Simulation summary

Compound & System & Functional & Remark & ¹⁷O quadrupole coupling C_Q (eQV_zz/h) [MHz] \\
\hline
a-InGaZnO$_4$ at a low density of 4.75 g/cm³ & O atom (bonded to 1 In, 1 Ga and 1 Zn; 3.28 Å from the defect) at an O vacancy (charge +2; the missing O was bonded to 2 Ga and 2 Zn; nearest metals Ga at 1.7 Å, Zn at 2.1 Å, Ga at 2.5 Å, Zn at 2.7 Å and Ga at 3.1 Å) & LAK on r²SCAN geometries & such values missed their lab check; a learned potential made the glass; includes a lasting rearrangement of the glass & 4.34 \\
amorphous In-Zn oxide (In:Zn = 2:1) & O atom (bonded to 2 In and 2 Zn at 1.95 to 2.18 Å), defect-free, quenched sample 7 & r²SCAN with semicore states & such values missed their lab check; a learned potential made the glass & 3.01 \\